formula  space group  case  functional  E_surf [J/m2]
Pt3Sr2  R-3m, no. 166  (0001) face  r²SCAN  0.48